DFT results

Formula	Method	Remark	Result
one N2 molecule on free-standing monolayer h-BN with a divacancy	RPBE-D3(0) on r2SCAN+rVV10 geometries	r2SCAN+rVV10 missed its lab check on the few such cases measured; bonds of the sheet break open; one such state, which may not be the lowest	energy relative to the free gas (chemisorbed) -4.26 eV
one He atom on free-standing graphene with a four-atom hole (one C and its three neighbours)	r2SCAN+rVV10	r2SCAN+rVV10 missed its lab check on the few such cases measured	energy relative to the free gas (at the transition state for passing through) 0.59 eV; adsorption energy (in its physisorption well, negative if bound) -0.014 eV; barrier to pass through the sheet from its physisorption well 0.61 eV